DFT results

r²SCAN predicts that a (010)-oriented surface of BNb6Ta2 (Cmcm, #63) has an E_surf of 2.42 J m-2.
r²SCAN predicts that Ho2Fe3Si5 (P4/mnc) (wavelength: 250, thickness: 10) has a b* component in CIE L*a*b* color space of 1, a C* (CIE L*C*h) of 1, a solar absorptance of a flat surface of 51 %, a daylight transmittance at a film thickness of 10 nm of 21 %, a spectral width of the hyperbolic region of 0.00 eV and a ΔR between polarizations at 250 nm of 3 points.
AMSET without the carriers' screening of phonons (r²SCAN's bands fitted to HSE06's, with spin-orbit coupling) gives MoO3 (I23) (temperature: 900, bands: hse06, carriers: electrons, doping: 19) an electron mobility at 900 K (AMSET) of 8 cm²/(V s), an electron mobility μe at 900 K along the second-highest-mobility axis (AMSET) of 8 cm²/(V s), a relative contribution of polar optical phonons to electron scattering in the pure crystal at 900 K of 98 %, a polar optical phonon scattering rate of electrons in the pure crystal at 900 K of 286.1 per ps, an electron drift mobility μ computed using AMSET at a carrier density of 10¹⁹ cm⁻³ and 900 K of 8 cm²/(V s) and an electron conductivity σn at 900 K (10¹⁹ electrons/cm³, AMSET) of 12 S/cm.
r²SCAN predicts that InO8SbSn2 (C2/m, #12) has a mean atomic volume of 12.2 Å³ per atom.
Boltzmann equation in r²SCAN predicts that GaN3Ra3 (P2_1/c, #14) has a wave-like tunneling fraction of the lattice thermal conductivity at 300 K from the Boltzmann transport equation with r2SCAN of 24.79 %, a κL,max/κL,min at 300 K (r2SCAN, BTE) of 1.59, a lattice thermal conductivity along the least conductive direction at 300 K (BTE, r2SCAN) of 0.82 W/m-K, an average frequency-normalised phonon linewidth at 300 K (Boltzmann transport, r2SCAN) of 3.87 % and a κl,avg at T = 300 K (r²SCAN) of 1.13 W/m-K.
Boltzmann equation in PET-MAD, on a structure that the potential relaxed and DFT didn't gives CdTe2 (Pa-3, #205) (temperature: 300) a wave-like tunneling fraction of κL at 300 K from the Boltzmann transport equation with a machine learning potential of 24.10 %, a Γ_4ph/Γ_total of heat-carrying modes (300 K, BTE, ML potential) of 10.5 %, a MFP below which phonons contribute 50% of κ_lat at 300 K (ML potential, BTE) of 11.3 nm, a κ_lat (a axis, 300 K, MLIP-BTE) of 0.69 W/m-K, a κL along b at 300 K (BTE, MLIP) of 0.69 W/m-K and a c-axis lattice thermal conductivity at 300 K from the Boltzmann transport equation with a machine-learned potential of 0.69 W/m-K.
r²SCAN predicts that Ge2MgO5 (Pnma, #62) (temperature: 300) has a lattice thermal conductivity κL in the c direction at 300 K from the phonon BTE with the r2SCAN functional of 2.63 W/m-K.
r²SCAN+rVV10 gives Cs2Te3Ti (Cmcm, #63) a mean atomic volume of 41.6 Å³ per atom.
HSE06+D3 gives Na2CuAgH4 (Pmn21) a mean atomic volume of 11.3 Å³ per atom.
r²SCAN gives Be3CoS4 (P3m1, #156) (remark: without scattering by spins) a r2SCAN-BTE κl ∥ a at 300 K of 49.61 W/m-K, a κ_lat,b (300 K, BTE, r2SCAN) of 49.61 W/m-K, a lattice thermal conductivity κL in the c direction at 300 K from the phonon BTE with the r2SCAN functional of 15.91 W/m-K, a direction-averaged phonon thermal conductivity of the isotopically pure crystal at 300 K from the Boltzmann transport equation with r2SCAN of 39.85 W/m-K and a max. principal κL (300 K, BTE, r2SCAN) of 49.61 W/m-K.
r²SCAN, with independent particles predicts that Al3Te5 (Pmma, #51) (gap: own, wavelength: 248, period: 100, width: 30, height: 150) has a n (film, λ = 248 nm) of 2.74 and an imaginary part of the film's refractive index at 248 nm of 2.11.
r²SCAN predicts that a (011)-oriented surface of Ga4In2Li (Fmmm, #69) has an E_surf of 0.56 J m-2.
r²SCAN+rVV10 predicts that CaSn2S2 (P-3m1) has a modulus of rigidity (G) of 21 GPa and an elastic modulus (E) of 56 GPa.
r²SCAN+U+rVV10 predicts that CaCu2O3 (Pmmn, #59) has a ρ_calc of 5.09 g/cm^3 and an energy above the lowest-energy combination of other phases of 41 meV/atom.
r²SCAN predicts that α-hafnium tungstate has a formation energy of -2.68 eV/atom.
r²SCAN+rVV10 predicts that Sb3Te5Y4 (P-42m, #111) has a K0 of 67 GPa.
r²SCAN+DMFT at 600 K with no U on the anions, paramagnetic, from the conductivity under 0.5 eV gives MoNbO4 (Pbcn, #60) (remark: as a metal, which may be false) a ħω_p (DMFT, σ(ω) integrated from 0 to 0.5 eV) of 1.20 eV.
PBEsol predicts that VW (Cmmm, #65) has a net magnetization of 0.00 Bohr magnetons per atom.
PBEsol gives IrZn5 (P3m1, #156) a net magnetization of 0.00 Bohr magnetons per atom.
PBE0, of the electrons alone, at long wavelengths predicts that double perovskite strontium aluminum tantalate (Fm-3m, #225) has an optical anisotropy Δn of 0.000 and an index of refraction of 1.959.
r²SCAN predicts that the (010) surface of AlSbO4 (P2/c) has an E_surf of 1.60 J m-2.
Boltzmann equation in the hybrid HSE06 predicts that F4Ga2O (P2_1/c, #14) (temperature: 300) has a HSE06 lattice thermal conductivity κ_lat at 300 K, averaged over x, y and z of 3.8 W/m-K, a lowest directional lattice thermal conductivity at 300 K from the Boltzmann transport equation with HSE06 of 2.53 W/m-K, a max/min LTC anisotropy at 300 K (DFT-HSE06 + BTE) of 1.91, a mode-averaged phonon linewidth normalized by frequency at 300 K with the HSE06 hybrid functional of 2.6 % and a fractional contribution of the wave-like channel to κph at T = 300 K (BTE, HSE06 force constants) of 16.00 %.
r²SCAN gives Ge2Li2Pt (R-3m, #166) a formation energy of -0.49 eV/atom.
HSEsol gives BeTe2Zn (I-42d, #122) a formation energy of -0.53 eV/atom.
r²SCAN+rVV10 predicts that BiLaO4 (C2/c, #15) has a net magnetization of 0.00 Bohr magnetons per atom.
r²SCAN gives Al2BaCd4 (I4/mmm, #139) a ρ_calc of 6.36 g/cm^3, an energy above the lowest-energy combination of other phases of 153 meV/atom, an atomization energy per atom of 2.02 eV/atom and a Fermi-level density of states of 0.39 per eV per atom.
r²SCAN's bands fitted to HSE06's (with spin-orbit coupling) gives Cs2NiO4 (Pnma, #62) (temperature: 600, bands: hse06, carriers: holes, doping: 19) a HSE06+SOC band gap of the bands used of 2.54 eV.
r²SCAN predicts that BVO (BiVO4) (C2, #5) has an ion-clamped dielectric constant (r²SCAN) of 4.53.
r²SCAN gives TaZn5 (Cmmm, #65) a mean atomic volume of 14.6 Å³ per atom.
r²SCAN+rVV10 predicts that a (0001)-oriented surface of AlSb3 (P3m1, #156) (remark: may be polar) has an E_surf of 0.49 J m-2.
r²SCAN predicts that BeO3Zn2 (Cmc2_1, #36) has a formation energy of -2.06 eV/atom.
r²SCAN+U, of the electrons alone, at long wavelengths predicts that Rh2WO6 (P42/mnm) has an optical anisotropy Δn of 0.196 and an index of refraction of 3.234.